First-principles data

At the transition-state theory on RPBE//r2SCAN+rVV10 level, the reaction Si2H6(g) → Si2H5* + H* (dissociative adsorption) at neighbouring atoms of two dimers in one row (bare Ge and bare Ge) on clean Ge(001)-2×1 (2.56 nm² cell) (remark: r2SCAN+rVV10 missed its lab check on barriers) shows a lg(r/s⁻¹) per free surface site, gas → TS, 1 Torr, 300 °C of -5.6, a lg(r/s⁻¹) per free surface site, gas → TS, 1 Torr, 400 °C of -4.6 and a lg(r/s⁻¹) per free surface site, gas → TS, 1 Torr, 500 °C of -3.9.
According to transition-state theory on RPBE//r2SCAN+rVV10, the reaction Si-H* + VOCl3 → Si-VOCl2* + HCl (ligand exchange on a hydrogen-ended surface) on Si(100) (2×1) surface with two H per dimer, one on each dimer atom (1.18 nm² cell) (remark: not checked against measurements) has a lg(r/s⁻¹) per free surface site, gas → TS, 1 Torr, 100 °C of -25.0, a lg(r/s⁻¹) per free surface site, gas → TS, 1 Torr, 200 °C of -19.4, a lg(r/s⁻¹) per free surface site, gas → TS, 1 Torr, 300 °C of -15.8 and a lg(r/s⁻¹) per free surface site, gas → TS, 1 Torr, 400 °C of -13.1.
According to transition-state theory on rev-vdW-DF2//r2SCAN+rVV10, the reaction O-ZnMe* + O3 → O-Zn(OOOMe)* (oxidant's insertion; following O-H* + ZnMe2 → O-ZnMe* + CH4; the grafted Zn is bonded to one O of the surface) on α-cristobalite SiO2(101) with 4.9 single Si-OH groups per nm² (1.63 nm² cell) (remark: not checked against measurements; a spin crossing wasn't calculated; one determinant describes ozone poorly) has a lg(r/s⁻¹) per free surface site, gas → TS, 1 Torr, 300 °C of 4.8 and a lg(r/s⁻¹) per free surface site, gas → TS, 1 Torr, 400 °C of 4.4.
According to transition-state theory on rev-vdW-DF2//r2SCAN+rVV10, the etch step Cl2(g) → Cl (held as an anion, near the surface but with no covalent bond to it) + Cl (on its neighbour Si and a further Ge), with the surface's Si-Ge parted (the first reaction of Cl2 near the Si-Si back bond of (*Ge)(*Si)SiCl2; once the site has reacted with 1 Cl2) on Si0.5Ge0.5(100)-(2×1), with one Cl on each dimer atom (1.22 nm² cell) (remark: r2SCAN+rVV10 missed its lab check on barriers; a higher saddle may lie on the way; another bond may react more easily; includes the strain of a crowded layer; one random arrangement of the alloy) has a log10 of the pseudo-first-order rate constant in s⁻¹ per free site, from the gas at 1 Torr and 25 °C of -5.2, a log10 of the pseudo-first-order rate constant in s⁻¹ per free site, from the gas at 1 Torr and 250 °C of -1.9, a log10 of the pseudo-first-order rate constant in s⁻¹ per free site, from the gas at 1 Torr and 600 °C of 0.0, a log10 of the rate coefficient in s⁻¹ for crossing the activation barrier from the adsorbed state, 25 °C of 1.6 and a log10 of the rate coefficient in s⁻¹ for crossing the activation barrier from the adsorbed state, 250 °C of 5.9.
At the transition-state theory on HSE06-D3(BJ)//r2SCAN+rVV10 level, the reaction H(g) + CH3* → CH4(g) (abstraction by a radical) at a surface C atom on (111) surface of diamond covered with hydrogen except at the reaction site (a neighbouring C bears H, 0.88 nm² cell) (remark: r2SCAN+rVV10 missed its lab check on barriers) shows a lg(r/s⁻¹) per free surface site, gas → TS, 1 Torr, 700 °C of -0.9, a lg(r/s⁻¹) per free surface site, gas → TS, 1 Torr, 900 °C of 0.2 and a lg(r/s⁻¹) per free surface site, gas → TS, 1 Torr, 1100 °C of 1.0.
At the transition-state theory on rev-vdW-DF2//r2SCAN+rVV10 level, the etch step (*N)2SnF2 + HF(g) → (*N)SnF3···*NH (HF adding across the Sn-N back bond; once the site has reacted with 1 HF; Sn in place of the reacting Si atom; the site also has a dative bond to *NH2) on β-Si3N4(0001) (NH2: 6.0 nm⁻², NH: 6.0 nm⁻²) (1.50 nm² cell) (remark: r2SCAN+rVV10 missed its lab check on barriers) shows a common logarithm of the rate in s⁻¹ per empty site for crossing the barrier from the gas at 1 Torr and 600 °C of 4.2, a log₁₀[k(25 °C)/s⁻¹] for reaction from the adsorbed complex of 4.9, a log₁₀[k(250 °C)/s⁻¹] for reaction from the adsorbed complex of 8.1 and a log₁₀[k(600 °C)/s⁻¹] for reaction from the adsorbed complex of 9.9.
According to transition-state theory on RPBE//r2SCAN+rVV10, the reaction NH3 → NH2* + H* (dissociative adsorption) on bare TiO2(101) in the anatase structure (1.16 nm² cell) (remark: r2SCAN+rVV10 missed its lab check on barriers) has a log_10 r for barrier crossing from the gas phase (r in s⁻¹ per unoccupied site, p = 1 Torr, T = 300 °C) of -2.5, a log_10 r for barrier crossing from the gas phase (r in s⁻¹ per unoccupied site, p = 1 Torr, T = 400 °C) of -1.7, a log10(kf/s⁻¹) at 100 °C starting from the adsorbed pre-reaction complex of -3.0, a log10(kf/s⁻¹) at 200 °C starting from the adsorbed pre-reaction complex of 0.2, a log10(kf/s⁻¹) at 300 °C starting from the adsorbed pre-reaction complex of 2.2 and a log10(kf/s⁻¹) at 400 °C starting from the adsorbed pre-reaction complex of 3.7.